DFT results

PBE+D3(BJ)+SOC predicts that a nanosheet of Sb2SeTe2 has a calculated smallest direct gap of 0.658 eV.

GFN1-xTB (tight binding) predicts that B2NP [R3m] has a calculated smallest direct gap of 1.303 eV.